Zr3Se2SH3Cl3 (Cm) / rVV10 / G_VRH 24.76 GPa / Hill-averaged Young's modulus 62.57 GPa / ω_max(Γ) of the simulation cell 1287 1/cm / mixing enthalpy with respect to R3m ZrSHCl and R3m ZrSeHCl 0.352 meV atom⁻¹ / isotropic Poisson ratio (VRH) 0.263
In2PbBr2I2 (C2/m), +1.6% biaxial strain in the (100) plane / DFT (PBEsol) / static k value 27.5
Ti₄In₃ (P6/mmm) / WC / cell volume per atom 18.8 Å³/atom
Zr2WMo3 (R-3m) / EAM (force field) / elastic modulus C44 94.20 GPa / isotropic Poisson ratio (VRH) 0.317 / longitudinal acoustic velocity (polycrystalline average) 5.876 km s⁻¹ / transverse elastic wave velocity in the polycrystal 3.041 km s⁻¹ / Debye temperature from elastic constants 384.9 K
α-PbBiVO₅ / r2SCAN meta-GGA / computed min. direct gap 3.190 eV
β-Sn, +2% biaxial strain in the (110) plane, other dimensions held / PBEsol+D3(BJ) / density of electronic states g(E) within roughly 0.2 eV on either side of the Fermi level 0.466 states/eV per atom / avg. Fermi velocity v_F 12.78 10⁵ m/s / direction-averaged ω_p 9.088 eV / ⟨ρλ⟩ (orientational average) 8.361 10⁻¹⁶ Ω m² / strain energy per atom 8.888 meV atom⁻¹ / average in-plane stress (σ_xx + σ_yy)/2 (tensile > 0) 2.671 GPa
WB₂ (Pmmn) / r2SCAN+SOC / formation energy -0.34 eV atom⁻¹
YCuSnS₃ (P2₁/m) / r2SCAN meta-GGA / transverse elastic wave velocity in the polycrystal 2.220 km s⁻¹ / Debye temperature from elastic constants 262.5 K
GeSbSe₃ (R3̄) / r2SCAN+D3(BJ) / softest optical mode frequency at q = 0 (negative if unstable) 37.38 1/cm
Rb₂AuCuSe₂ (C2/m) / DD-r2SCANH / computed band-gap energy 3.12 eV
Hf₂Sn₃S₁₀ (P3̄m1) / r2SCAN+D3(BJ) / lattice constant a 3.647 angstrom / length of lattice vector c 29.62 angstrom / mass density 5.031 g/cm3 / avg. NN distance r_NN 2.557 angstrom / shortest Sn–neighbor distance in the first coordination shell 2.566 angstrom / maximum first-shell bond length around tin 2.566 angstrom
NbZn₂Ga (P4/mmm), -2.25% uniaxial strain along [100], other dimensions held / PET-OMat-S (machine-learned potential) / softest optical mode frequency at q = 0 (negative if unstable) 142.5 1/cm
LaSc2Cu (P4mm) / HSE06 hybrid DFT / cell volume per atom 24.9 Å³/atom
Cu3Au-type Pd₃Sn, +2% biaxial strain in the (110) plane / vdW-DF3-opt1 (remark: without LO-TO splitting) / highest phonon wavenumber at q = 0 (without LO–TO splitting) 212 1/cm
Li7TaO6 (R3), +1.2% biaxial strain in the (0001) plane / HISS / computed band-gap energy 6.92 eV
KNaTeCl₆ (P312) / DFT (PBEsol) / cell volume per atom 31.1 Å³/atom
Mg2ScAg (F-43m) / HSE06 hybrid DFT / softest optical mode frequency at q = 0 (negative if unstable) 115.2 1/cm
Fe₈Co₃Ni (C2/m) / HSE06 hybrid DFT / computed band-gap energy 0.00 eV
PbGe₇ (R3) / WC / computed band-gap energy 0.00 eV
Sr₁₀MgCd (I4/mmm) / DFT (PBEsol) / mass density 3.068 g/cm3 / avg. NN distance r_NN 3.836 angstrom / lattice constant a 5.887 angstrom / length of lattice vector c 31.64 angstrom / avg. 1NN shell distance (Sr site) 4.088 angstrom
KHg₂AlS₄ (I222), at 0.5 GPa / HSE06 hybrid DFT / computed min. direct gap 2.984 eV
Sn₄S₇O (P1) / DFT (PBEsol) (remark: without LO-TO splitting) / highest phonon wavenumber at q = 0 (without LO–TO splitting) 691 1/cm
Ba₂SrNAs (P4/mmm) / r2SCAN meta-GGA / computed band-gap energy 0.00 eV
chalcopyrite AgAlSe2 (I-42d), +2% uniaxial strain along [100], other dimensions held / r2SCAN meta-GGA / strain energy per atom 2.362 meV atom⁻¹ / uniaxial stress σ (positive in tension) 1.521 GPa